| crystal | symmetry | case | theory | remark | result |
|---|---|---|---|---|---|
| V2Pd3Pt | No. 25 | - | r2SCAN + SOC | - | Pt orbital moment for magnetization along [0.65 1 0] 0.016 μ_B |
| DyS2 | P4/nmm | - | DFT-r2SCAN | - | visible light transmittance of a 10 nm film 70 % |
| Ba2Sc2(B2O5)(BO3)2 | No. 15 | point defect Gd_{Sc}, Wyckoff 4a (0, 0, 0), at the chemical potential limit that most favors the defect | r2SCAN with HSE06 band edges | - | ΔE_f(q = 0) with the Fermi energy at the VBM 0.56 eV |
| La2Co2In2C | C2/m | - | DFT-r2SCAN | The state that began with all its spins parallel has lost its moments, and lies 5.2 meV per spin above this order in r2SCAN, which is far less than parallel spins do in the model. So its spins don't follow the model, and none of these values can be relied on | T_MF 204 K; Weiss temperature -149 K |
| V3CrFe2 | No. 65 | - | r2SCAN + SOC | - | magnetic anisotropy energy density 0.051 MJ/m³; magnetocrystalline energy 0.0041 meV per magnetic atom |
| Ni3Cu | No. 12 | - | r2SCAN + SOC | - | magnetic anisotropy energy density 0.23 MJ/m³; magnetocrystalline energy 0.021 meV per magnetic atom; magnetic anisotropy field H_K 1.1 T |
| MoMn2 | No. 227 | - | DFT-r2SCAN | The state that began with all its spins parallel has moments of quite other sizes, and lies 190 meV per spin above this order in r2SCAN, which is far less than in the model. So its spins don't follow the model, and none of these values can be relied on | Weiss temperature -2710 K |
| CuMg2GaS4 | No. 121 | - | DFT-r2SCAN | - | hole effective mass including the polaron correction 3.8 m0 |